formula, space group, theory, calculated least direct gap [eV], density [g/cm³], energy above competing phases [meV/atom]
BaSr2Hf2O7, I4/mmm, PBE0, 6.13, 7.22, 12